r2SCAN on r2SCAN+rVV10 geometries gives a surface O atom (bonded to Si, and to Sb of the adsorbate; 0.4 Å below the adsorbate-free surface's top heavy atom) beside the adsorbed product of the step O-H* + SbI3 → O-SbI2* + HI on α-cristobalite SiO2(101) surface with 4.9 single silanol groups per nm² (θ = 0.61 nm⁻²) (remark: the product may have lower forms; less sure, as electrons probably drifted into a level that the hole pulls down) a final-state Bader charge of O, including the core-hole charge of -0.86 e.